| Compound | System | Method | Remark | Binding energy relative to the solute's most stable bulk Mo site, negative when bound [eV] |
|---|---|---|---|---|
| interstitial O at the asymmetric 48.9° grain boundary (1 -4 0)/(-10 -2 7) (Σ51) in bcc Mo | site ranked 49 of 121 from the most stable by a learned potential, 0.81 solute atoms per nm² | RPBE | not checked against measurements | -1.78 |